{"formula": "brucite (MgH2O2)", "case": "under 1.5 GPa", "xc": "r2SCAN+D4", "calculated VBM–CBM gap [eV]": 5.47}
{"formula": "antifluorite rubidium selenide", "sg": "Fm-3m, No. 225", "case": "(001) plane strained biaxially by -1.2%", "xc": "r2SCAN", "calculated VBM–CBM gap [eV]": 2.21}